{"compound": "Cs2Pt", "space_group": "P63/mmc", "method": "r2SCAN+rVV10", "density [g/cm^3]": 7.08, "decomposition energy (negative if stable) [meV atom⁻¹]": 26, "atomization energy per atom [eV per atom]": 2.65}
{"compound": "K4SnSb2F14", "space_group": "P-1, #2", "method": "HSE06", "calculated energy band gap [eV]": 5.73}